We ran r2SCAN on r2SCAN+rVV10 geometries on intact adsorbed CH2 on Si(100)-(2×1), with one Cl on each dimer atom (coverage 0.85 per nm²) (remark: at best metastable, as a reacted form is lower) and found that its ΔVL on adsorption with respect to the adsorbate-free substrate is -0.47 eV.
We ran r2SCAN on r2SCAN+rVV10 geometries on intact adsorbed acetylacetone (enol) on bare α-Al2O3(1-102) (coverage 0.82 per nm²) (remark: at best metastable, as a reacted form is lower) and found that its ΔVL on adsorption with respect to the adsorbate-free substrate is -1.28 eV.
We ran r2SCAN on r2SCAN+rVV10 geometries on the adsorbed product of the step O-H* + Si2Cl6 → O-Si(SiCl3)Cl2* + HCl (SiCl3 = trichlorosilyl) on hydroxylated monoclinic HfO$_{2}$(001) surface (7.6 bridging OH/nm²) (surface concentration Γ = 0.95 nm⁻²) (remark: the product may have lower forms) and found that its ΔVL on adsorption with respect to the adsorbate-free substrate is 0.79 eV.
We ran r2SCAN on r2SCAN+rVV10 geometries on reacted HBr (split into Br (on Y) and H (on O)) on uncovered (111) face of Y$_{2}$O$_{3}$ in its bixbyite form (surface concentration Γ = 0.52 nm⁻²) (remark: other products may be lower) and found that its ΔVL on adsorption with respect to the adsorbate-free substrate is 0.11 eV.
We ran r2SCAN on r2SCAN+rVV10 geometries on reacted H2O (split into OH (on Ga) and H (on N)) on bare GaN (10$\bar{1}$0) substrate (surface concentration Γ = 1.01 nm⁻²) (remark: other products may be lower) and found that its ΔVL on adsorption with respect to the adsorbate-free substrate is 0.30 eV.
When intact adsorbed HNMe2 on bare Si0.5Ge0.5(100), with buckled dimers (p(2×2)) (coverage 0.82 per nm²) is calculated with r2SCAN on r2SCAN+rVV10 geometries (remark: one random arrangement of the alloy), the ΔVL on adsorption with respect to the adsorbate-free substrate is -0.94 eV.
When intact adsorbed iPrOH on bare anatase-phase TiO$_{2}$ (101) substrate (surface concentration Γ = 0.86 nm⁻²) is calculated with r2SCAN on r2SCAN+rVV10 geometries, the ΔVL on adsorption with respect to the adsorbate-free substrate is -0.71 eV.
When the adsorbed product of the step O-SiH2(NEt2)* + O3 → O-SiH2(NEtCHMe-OOOH)* (earlier: SiH2(NEt2)2 binds at O-H and loses NEt2 as HNEt2) on α-cristobalite SiO$_{2}$(101) surface with 4.9 single silanol groups per nm² (surface concentration Γ = 0.61 nm⁻²) is calculated with r2SCAN on r2SCAN+rVV10 geometries (remark: the product may have lower forms), the ΔVL on adsorption with respect to the adsorbate-free substrate is -0.47 eV.
When reacted Si2Cl6 (split into Cl4Si2 (on Al and N) and 2 × Cl (on Al)) on bare AlN (10$\bar{1}$0) substrate (surface concentration Γ = 1.08 nm⁻²) is calculated with r2SCAN on r2SCAN+rVV10 geometries (remark: other products may be lower), the ΔVL on adsorption with respect to the adsorbate-free substrate is 0.31 eV.
When the adsorbed product of the step O-H* + GaMe3 → O-GaMe2* + CH4 on Ge(100)-(2×1) slab with one OH at the same end of every dimer in a row and one H at the opposite end (surface concentration Γ = 0.78 nm⁻²) is calculated with r2SCAN on r2SCAN+rVV10 geometries (remark: the product may have lower forms), the ΔVL on adsorption with respect to the adsorbate-free substrate is -0.03 eV.
We ran r2SCAN on r2SCAN+rVV10 geometries on intact adsorbed ZrCp(NMe2)3 on hydroxylated monoclinic ZrO$_{2}$($\bar{1}$11) surface (4.5 bridging OH/nm²) (surface concentration Γ = 0.75 nm⁻²) (remark: partly dissociated, with a bond stretched by over 18%; a bond of the surface opens) and found that its ΔVL on adsorption with respect to the adsorbate-free substrate is 0.14 eV.